Relaxed structures from a DFT study of Zn on Ga's site at the Sb core of the 90° Shockley partial in GaSb (F-43m)

They can include metastable forms and reference structures, such as a clean host or a free molecule. Learned potentials proposed many of the starting structures, and made any amorphous part.

The defect in the dipole's cell (Ga287Sb288Zn, charge -1), relaxed in r2SCAN:
576
Lattice="21.2393 -21.3152 0.0118 23.7565 21.3152 -0.032 0 0 17.3492" pbc="T T T"
Sb 22.117 -18.208 0.012
Ga 24.593 -17.31 0.01
Sb 24.488 -14.653 0.007
Sb 16.973 -14.637 0.009
Ga 19.482 -13.75 0.011
Ga 26.955 -13.719 0.001
Sb 11.882 -11.092 0.018
Sb 19.444 -11.087 0.009
Sb 26.921 -11.078 -0.001
Ga 21.953 -10.206 0.005
Sb 29.43 -7.563 -0.004
Sb 21.984 -7.547 0.007
Ga 24.492 -6.656 0.003
Ga 31.92 -6.69 0.019
Ga 9.303 -6.619 0.016
Ga 16.984 -6.644 0
Sb 9.211 -3.954 0.018
Sb 24.609 -3.996 0.002
Sb 31.977 -4.045 0.025
Ga 4.146 -3.102 0.017
Ga 19.656 -3.107 0.001
Ga 27.12 -3.098 -0.002
Sb 20.01 -0.461 0.001
Ga 1.226 0.448 0.035
Sb 22.859 3.102 -0.002
Sb 38.343 3.068 0.013
Sb 15.518 3.234 -0.001
Ga 25.386 4.005 -0.001
Ga 40.837 4.016 -0.012
Ga 17.997 4.054 0.002
Sb 33.1 6.606 0.019
Sb 18.068 6.687 0.006
Sb 25.505 6.664 -0.001
Ga 28.029 7.543 0.004
Ga 35.629 7.527 -0.005
Ga 20.553 7.563 -0.002
Sb 13.125 10.184 -0.016
Sb 20.575 10.21 0.003
Sb 28.065 10.208 -0.001
Ga 15.608 11.053 0.028
Ga 23.062 11.107 -0.007
Ga 30.582 11.098 0.012
Sb 23.022 13.763 -0.009
Sb 30.555 13.768 -0.005
Ga 18.05 14.576 -0.015
Ga 25.514 14.656 -0.012
Sb 25.407 17.313 -0.019
Ga 20.395 18.184 -0.017
Sb 3.769 -0.447 0.099
Ga 8.599 0.43 0.077
Ga 33.104 3.913 0.097
Sb 15.578 13.688 0.074
Ga 34.478 -3.221 0.182
Ga 14.948 0.675 0.341
Sb 34.941 -0.653 0.723
Ga 12.66 0.663 1.338
Sb 37.606 -0.66 1.895
Sb 13.228 -3.858 2.002
Sb 11.879 3.154 2.022
Sb 30.628 -11.097 2.144
Ga 13.174 -6.546 2.093
Ga 15.858 -3.044 2.142
Sb 31.156 -0.512 2.13
Ga 26.28 0.455 2.095
Ga 42.503 0.469 2.14
Ga 7.03 4.055 2.12
Ga 14.289 4.148 2.133
Ga 9.417 7.591 2.096
Ga 24.116 18.194 2.147
Sb 18.383 -18.193 2.177
Ga 20.872 -17.296 2.181
Sb 20.75 -14.643 2.176
Sb 28.19 -14.622 2.152
Ga 15.658 -13.785 2.178
Ga 23.243 -13.758 2.173
Sb 15.655 -11.099 2.17
Sb 23.2 -11.103 2.17
Ga 33.127 -10.281 2.16
Ga 10.624 -10.16 2.192
Ga 18.177 -10.203 2.18
Ga 25.689 -10.205 2.171
Sb 33.113 -7.657 2.167
Sb 25.714 -7.556 2.17
Sb 10.635 -7.462 2.179
Sb 18.213 -7.531 2.186
Ga 20.741 -6.657 2.178
Ga 28.206 -6.675 2.162
Sb 5.454 -3.967 2.194
Sb 20.866 -3.994 2.184
Sb 28.301 -4.025 2.163
Ga 37.988 -3.268 2.168
Ga 23.393 -3.094 2.169
Ga 30.783 -3.135 2.184
Ga 7.962 -3.02 2.23
Sb 16.413 -0.43 2.243
Sb 23.728 -0.445 2.152
Ga 18.905 0.446 2.203
Ga 5.082 0.457 2.249
Sb 4.594 3.101 2.168
Sb 19.151 3.101 2.173
Sb 26.647 3.102 2.153
Ga 36.9 3.877 2.166
Ga 21.649 3.998 2.17
Ga 29.225 3.957 2.162
Sb 29.303 6.635 2.162
Sb 36.895 6.582 2.154
Sb 21.766 6.654 2.167
Sb 14.353 6.757 2.169
Ga 31.848 7.504 2.204
Ga 16.848 7.562 2.175
Ga 24.266 7.559 2.167
Sb 16.855 10.193 2.19
Sb 24.306 10.219 2.165
Sb 31.87 10.201 2.177
Ga 19.331 11.088 2.171
Ga 26.811 11.114 2.165
Sb 19.288 13.734 2.17
Sb 26.787 13.777 2.16
Ga 21.761 14.637 2.16
Ga 29.295 14.683 2.166
Sb 21.648 17.29 2.15
Sb 23.768 20.853 2.158
Ga 35.582 -6.79 2.281
Sb 34.318 2.979 2.281
Sb 35.538 -4.162 2.388
Sb 7.674 -0.356 2.414
Zn 33.55 0.469 2.644
Sb 12.669 -0.378 3.87
Ga 12.079 -2.973 4.225
Sb 41.21 -0.462 4.243
Ga 29.878 0.426 4.214
Ga 38.625 0.444 4.178
Ga 10.673 4.108 4.221
Sb 10.657 6.736 4.249
Sb 22.126 -18.204 4.348
Ga 24.601 -17.306 4.35
Sb 16.968 -14.653 4.34
Sb 24.481 -14.657 4.342
Ga 19.478 -13.764 4.342
Ga 26.959 -13.767 4.336
Sb 19.446 -11.101 4.341
Sb 26.907 -11.122 4.335
Ga 29.389 -10.25 4.32
Ga 14.394 -10.156 4.328
Ga 21.955 -10.217 4.339
Sb 21.989 -7.558 4.339
Sb 29.383 -7.62 4.33
Sb 14.411 -7.462 4.302
Ga 31.881 -6.837 4.335
Ga 24.491 -6.658 4.336
Sb 31.877 -4.225 4.325
Sb 24.609 -4.003 4.332
Ga 19.621 -3.085 4.349
Ga 27.114 -3.108 4.326
Sb 27.384 -0.456 4.305
Ga 1.244 0.457 4.326
Sb 15.438 3.1 4.276
Sb 22.874 3.102 4.334
Sb 38.308 3.095 4.306
Sb 8.206 3.228 4.323
Ga 17.924 3.983 4.335
Ga 25.403 4.001 4.323
Ga 40.829 3.999 4.304
Sb 18.037 6.637 4.341
Sb 25.521 6.667 4.328
Ga 20.527 7.53 4.334
Ga 35.63 7.51 4.33
Ga 13.129 7.602 4.335
Ga 28.047 7.557 4.325
Sb 13.119 10.224 4.341
Sb 20.561 10.182 4.333
Sb 28.091 10.232 4.327
Ga 23.047 11.091 4.334
Ga 30.613 11.145 4.336
Sb 23.01 13.748 4.329
Sb 30.62 13.834 4.327
Ga 18.05 14.599 4.347
Ga 25.5 14.641 4.325
Sb 25.383 17.297 4.317
Ga 20.401 18.203 4.313
Sb 11.883 -11.104 4.354
Ga 16.958 -6.606 4.353
Ga 9.388 -6.497 4.357
Sb 39.21 -4.07 4.36
Sb 17.046 -3.934 4.363
Sb 9.412 -3.786 4.359
Ga 4.112 -3.116 4.35
Sb 3.754 -0.457 4.35
Sb 19.991 -0.44 4.424
Ga 15.154 0.429 4.391
Ga 22.541 0.452 4.36
Sb 30.457 3.047 4.351
Ga 33.089 3.894 4.433
Sb 33.095 6.593 4.406
Ga 15.619 11.037 4.366
Sb 15.599 13.663 4.405
Ga 34.274 -3.245 4.567
Ga 8.79 0.661 4.689
Sb 33.774 -0.66 5.062
Ga 11.072 0.651 5.692
Sb 31.14 -0.673 6.261
Sb 37.649 -0.503 6.427
Ga 42.484 0.453 6.413
Sb 11.82 3.14 6.369
Ga 9.429 7.575 6.439
Sb 18.356 -18.206 6.509
Ga 20.853 -17.31 6.514
Sb 20.738 -14.653 6.515
Sb 28.189 -14.613 6.52
Ga 23.234 -13.769 6.514
Ga 15.7 -13.746 6.507
Sb 15.673 -11.074 6.493
Sb 23.189 -11.113 6.512
Sb 30.632 -11.104 6.486
Ga 10.624 -10.166 6.522
Ga 18.194 -10.198 6.507
Ga 25.679 -10.221 6.502
Ga 33.118 -10.248 6.521
Sb 25.697 -7.572 6.506
Sb 33.109 -7.624 6.53
Sb 10.633 -7.47 6.523
Sb 18.23 -7.535 6.503
Ga 20.754 -6.658 6.506
Ga 28.19 -6.71 6.501
Ga 13.169 -6.551 6.493
Sb 28.252 -4.069 6.504
Sb 5.427 -4.003 6.508
Sb 20.878 -4.001 6.502
Sb 13.216 -3.86 6.482
Ga 30.741 -3.271 6.478
Ga 37.954 -3.165 6.508
Ga 23.406 -3.102 6.503
Ga 7.922 -3.048 6.506
Sb 23.753 -0.454 6.518
Ga 26.262 0.473 6.494
Sb 4.595 3.114 6.508
Sb 19.128 3.09 6.507
Sb 26.627 3.117 6.503
Ga 14.305 4.004 6.462
Ga 21.64 3.985 6.498
Ga 29.186 3.994 6.483
Ga 37.034 3.979 6.521
Ga 7.042 4.067 6.519
Sb 21.76 6.646 6.502
Sb 14.331 6.653 6.483
Sb 29.287 6.662 6.504
Sb 36.949 6.651 6.498
Ga 16.818 7.525 6.51
Ga 24.265 7.543 6.496
Ga 31.823 7.545 6.537
Sb 16.842 10.166 6.532
Sb 24.303 10.204 6.498
Sb 31.86 10.227 6.515
Ga 19.326 11.058 6.503
Ga 26.808 11.094 6.496
Sb 19.297 13.703 6.499
Sb 26.775 13.756 6.491
Ga 21.76 14.643 6.495
Ga 29.28 14.653 6.49
Sb 21.652 17.301 6.485
Ga 24.123 18.206 6.486
Sb 23.795 20.868 6.461
Ga 35.597 -6.8 6.584
Sb 35.562 -4.175 6.648
Ga 15.81 -3.004 6.555
Sb 7.334 -0.433 6.611
Ga 18.676 0.45 6.583
Ga 4.854 0.452 6.556
Sb 34.52 3.048 6.631
Sb 16.072 -0.346 6.739
Ga 35.206 0.459 6.952
Sb 11.071 -0.411 8.201
Ga 30.143 0.44 8.539
Ga 38.895 0.43 8.543
Sb 14.444 -7.516 8.639
Ga 11.71 -3.003 8.552
Sb 27.552 -0.457 8.599
Sb 41.381 -0.469 8.622
Sb 30.477 3.085 8.635
Ga 10.687 4.087 8.557
Sb 10.649 6.713 8.607
Ga 13.133 7.556 8.648
Sb 22.118 -18.208 8.684
Ga 24.593 -17.31 8.684
Sb 24.488 -14.653 8.682
Sb 16.972 -14.64 8.682
Ga 19.481 -13.752 8.686
Ga 26.955 -13.719 8.676
Sb 11.881 -11.098 8.694
Sb 19.444 -11.089 8.683
Sb 26.921 -11.077 8.674
Ga 14.404 -10.195 8.667
Ga 21.953 -10.207 8.68
Ga 29.413 -10.207 8.654
Sb 29.429 -7.563 8.67
Sb 21.985 -7.547 8.682
Ga 24.493 -6.656 8.678
Ga 31.921 -6.698 8.692
Ga 9.302 -6.619 8.691
Ga 16.982 -6.646 8.675
Sb 39.203 -4.102 8.651
Sb 9.211 -3.955 8.692
Sb 17.104 -3.985 8.669
Sb 24.611 -3.995 8.679
Sb 31.967 -4.049 8.69
Ga 4.146 -3.102 8.691
Ga 19.655 -3.108 8.676
Ga 27.122 -3.097 8.669
Sb 20.011 -0.461 8.677
Ga 1.227 0.448 8.705
Ga 22.525 0.455 8.66
Sb 8.269 3.108 8.657
Sb 22.859 3.102 8.672
Sb 38.348 3.059 8.676
Sb 15.518 3.233 8.674
Ga 33.081 3.903 8.736
Ga 25.387 4.006 8.67
Ga 40.842 4.014 8.662
Ga 17.997 4.053 8.676
Sb 33.098 6.6 8.696
Sb 18.068 6.686 8.679
Sb 25.504 6.664 8.673
Ga 28.028 7.542 8.675
Ga 35.628 7.519 8.665
Ga 20.553 7.563 8.672
Sb 13.126 10.182 8.657
Sb 20.576 10.209 8.676
Sb 28.065 10.208 8.672
Ga 15.61 11.045 8.702
Ga 23.062 11.107 8.666
Ga 30.581 11.098 8.687
Sb 15.583 13.679 8.744
Sb 23.022 13.763 8.663
Sb 30.554 13.768 8.67
Ga 18.052 14.574 8.659
Ga 25.514 14.655 8.662
Sb 25.407 17.313 8.654
Ga 20.399 18.181 8.656
Sb 3.77 -0.447 8.772
Ga 8.599 0.43 8.751
Ga 34.471 -3.263 8.866
Ga 14.948 0.675 9.015
Sb 34.991 -0.685 9.384
Ga 12.659 0.662 10.012
Sb 37.631 -0.659 10.594
Sb 13.227 -3.86 10.676
Sb 11.879 3.154 10.696
Sb 28.191 -14.622 10.827
Ga 23.244 -13.756 10.847
Sb 15.65 -11.108 10.845
Sb 23.202 -11.101 10.845
Sb 30.628 -11.098 10.819
Ga 33.128 -10.286 10.835
Ga 25.691 -10.203 10.846
Sb 33.115 -7.661 10.842
Sb 25.717 -7.551 10.845
Ga 28.212 -6.672 10.837
Ga 13.173 -6.549 10.768
Sb 28.305 -4.016 10.839
Ga 38.005 -3.275 10.844
Ga 23.393 -3.095 10.844
Ga 15.857 -3.045 10.816
Sb 31.105 -0.498 10.8
Sb 23.729 -0.445 10.828
Ga 26.282 0.457 10.769
Ga 42.511 0.469 10.81
Sb 4.595 3.101 10.842
Sb 19.151 3.101 10.847
Sb 26.642 3.104 10.828
Ga 36.933 3.852 10.84
Ga 21.649 3.998 10.845
Ga 29.217 3.961 10.835
Ga 7.03 4.054 10.794
Ga 14.289 4.147 10.807
Sb 29.299 6.637 10.837
Sb 36.883 6.565 10.829
Sb 21.766 6.654 10.842
Sb 14.353 6.756 10.843
Ga 9.418 7.59 10.77
Ga 16.849 7.558 10.85
Ga 24.265 7.559 10.841
Sb 24.305 10.219 10.84
Ga 19.332 11.086 10.845
Ga 26.811 11.113 10.839
Sb 19.29 13.732 10.843
Sb 26.787 13.777 10.834
Ga 21.763 14.635 10.834
Ga 29.294 14.684 10.841
Sb 21.652 17.287 10.823
Ga 24.119 18.193 10.82
Sb 23.774 20.852 10.83
Sb 18.387 -18.194 10.851
Ga 20.876 -17.295 10.855
Sb 20.752 -14.642 10.85
Ga 15.655 -13.798 10.853
Ga 10.623 -10.164 10.867
Ga 18.174 -10.209 10.854
Sb 10.634 -7.465 10.854
Sb 18.211 -7.535 10.861
Ga 20.74 -6.659 10.853
Sb 5.454 -3.967 10.869
Sb 20.865 -3.995 10.859
Ga 30.801 -3.156 10.864
Ga 7.961 -3.019 10.905
Sb 16.412 -0.431 10.917
Ga 18.904 0.446 10.877
Ga 5.083 0.457 10.923
Ga 31.845 7.501 10.879
Sb 16.857 10.189 10.864
Sb 31.868 10.198 10.852
Ga 35.59 -6.816 10.954
Sb 34.286 3.005 10.967
Sb 35.56 -4.187 11.056
Sb 7.674 -0.356 11.088
Ga 33.552 0.436 11.299
Sb 12.668 -0.379 12.544
Ga 12.078 -2.973 12.9
Sb 41.232 -0.465 12.917
Ga 29.879 0.442 12.926
Ga 38.658 0.447 12.875
Ga 10.673 4.107 12.895
Sb 10.657 6.735 12.924
Sb 22.127 -18.204 13.023
Ga 24.603 -17.305 13.024
Sb 16.969 -14.653 13.016
Sb 24.482 -14.656 13.017
Ga 19.48 -13.763 13.017
Ga 26.96 -13.767 13.01
Sb 11.881 -11.109 13.028
Sb 19.447 -11.101 13.016
Sb 26.908 -11.121 13.01
Ga 29.39 -10.251 12.994
Ga 14.392 -10.16 13.003
Ga 21.956 -10.216 13.014
Sb 21.99 -7.557 13.013
Sb 29.383 -7.62 13.006
Sb 14.409 -7.465 12.976
Ga 31.883 -6.847 13.011
Ga 24.493 -6.657 13.011
Ga 16.956 -6.608 13.027
Ga 9.387 -6.497 13.031
Sb 31.881 -4.231 13.011
Sb 39.218 -4.074 13.038
Sb 24.611 -4.001 13.007
Sb 17.045 -3.935 13.037
Sb 9.412 -3.787 13.033
Ga 4.112 -3.116 13.025
Ga 19.619 -3.086 13.023
Ga 27.118 -3.108 13.006
Sb 3.756 -0.457 13.025
Sb 27.386 -0.453 12.981
Ga 1.247 0.458 13
Ga 22.539 0.452 13.034
Sb 15.437 3.1 12.951
Sb 22.873 3.103 13.009
Sb 30.44 3.06 13.036
Sb 38.319 3.092 12.994
Sb 8.206 3.228 12.997
Ga 17.924 3.982 13.01
Ga 25.402 4.003 13.001
Ga 40.84 4.001 12.98
Sb 18.037 6.636 13.017
Sb 25.519 6.668 13.003
Ga 20.527 7.53 13.009
Ga 35.629 7.504 13.01
Ga 13.129 7.6 13.01
Ga 28.045 7.556 13.003
Sb 13.12 10.222 13.016
Sb 20.561 10.182 13.009
Sb 28.09 10.231 13.002
Ga 15.622 11.03 13.042
Ga 23.047 11.091 13.009
Ga 30.612 11.145 13.01
Sb 23.01 13.747 13.005
Sb 30.619 13.834 13.001
Ga 18.054 14.595 13.022
Ga 25.5 14.64 13
Sb 25.384 17.296 12.992
Ga 20.409 18.199 12.988
Sb 19.988 -0.44 13.098
Ga 15.153 0.428 13.065
Sb 33.093 6.589 13.081
Sb 15.605 13.654 13.084
Ga 34.292 -3.288 13.223
Ga 33.067 3.889 13.151
Ga 8.789 0.661 13.364
Sb 33.802 -0.696 13.754
Ga 11.071 0.651 14.367
Sb 31.151 -0.668 14.954
Sb 11.82 3.14 15.044
Sb 37.666 -0.505 15.101
Ga 42.493 0.455 15.093
Ga 14.305 4.004 15.136
Ga 9.429 7.575 15.114
Sb 23.801 20.868 15.136
Sb 18.358 -18.205 15.187
Ga 20.855 -17.31 15.19
Sb 20.74 -14.652 15.19
Sb 28.189 -14.613 15.195
Ga 23.235 -13.769 15.188
Ga 15.701 -13.746 15.184
Sb 15.674 -11.073 15.168
Sb 23.191 -11.112 15.186
Sb 30.632 -11.104 15.161
Ga 10.624 -10.166 15.196
Ga 18.195 -10.198 15.182
Ga 25.68 -10.219 15.177
Ga 33.118 -10.249 15.196
Sb 25.699 -7.57 15.181
Sb 33.11 -7.625 15.208
Sb 10.633 -7.469 15.196
Sb 18.23 -7.535 15.177
Ga 20.754 -6.658 15.18
Ga 28.192 -6.708 15.178
Ga 13.169 -6.551 15.166
Sb 28.257 -4.066 15.182
Sb 5.427 -4.002 15.183
Sb 20.878 -4.001 15.176
Sb 13.216 -3.86 15.156
Ga 30.75 -3.271 15.166
Ga 37.959 -3.168 15.184
Ga 23.405 -3.101 15.177
Ga 7.922 -3.048 15.181
Ga 15.81 -3.005 15.229
Sb 23.751 -0.454 15.189
Ga 4.854 0.452 15.232
Ga 26.26 0.474 15.172
Sb 4.595 3.114 15.184
Sb 19.127 3.09 15.183
Sb 26.626 3.117 15.181
Ga 21.64 3.985 15.174
Ga 29.183 3.994 15.186
Ga 37.035 3.98 15.202
Ga 7.042 4.067 15.194
Sb 21.76 6.646 15.177
Sb 14.331 6.653 15.159
Sb 29.287 6.662 15.182
Sb 36.949 6.652 15.177
Ga 16.817 7.525 15.186
Ga 24.264 7.543 15.173
Ga 31.822 7.546 15.217
Sb 16.842 10.166 15.211
Sb 24.302 10.204 15.174
Sb 31.86 10.228 15.187
Ga 19.326 11.057 15.178
Ga 26.808 11.094 15.172
Sb 19.298 13.702 15.176
Sb 26.775 13.756 15.167
Ga 21.761 14.642 15.171
Ga 29.28 14.654 15.165
Sb 21.654 17.3 15.164
Ga 24.125 18.205 15.161
Ga 35.598 -6.802 15.255
Sb 35.566 -4.176 15.328
Sb 7.334 -0.433 15.287
Ga 18.675 0.45 15.257
Sb 34.521 3.046 15.318
Sb 16.071 -0.346 15.413
Ga 35.239 0.464 15.651
Sb 11.071 -0.41 16.876
Ga 11.71 -3.003 17.226
Ga 38.899 0.439 17.223
Ga 10.687 4.088 17.232
Ga 14.406 -10.19 17.341
Ga 29.413 -10.206 17.329
Sb 14.445 -7.513 17.313
Sb 39.2 -4.101 17.332
Sb 17.105 -3.983 17.343
Sb 27.548 -0.459 17.27
Sb 41.382 -0.466 17.296
Ga 30.139 0.429 17.264
Ga 22.524 0.455 17.334
Sb 8.269 3.108 17.332
Sb 30.494 3.077 17.319
Sb 10.649 6.714 17.282
Ga 13.133 7.557 17.323
